DFT results

Within DFT-PBE, TiHfNbC3 [P3m1, No. 156] is found to have a density of states within about 0.4 eV of the Fermi level of 0.263 states/eV per atom, a shear modulus (Hill average) of 195.8 GPa, a Young's modulus (Hill average) of 470.0 GPa, an elastic constant C11 of 519.5 GPa, an elastic constant C12 of 127.8 GPa and an elastic constant C13 of 139.8 GPa.